DFT results

SnSi<sub>3</sub>O<sub>8</sub> (Immm), on the lattice of SnGe3O8 by HSE06 => computed smallest direct gap 3.911 eV
CdRh<sub>5</sub> (P4/mmm), +2.4% uniaxial strain along [110] by HSE06 => computed band gap 0.00 eV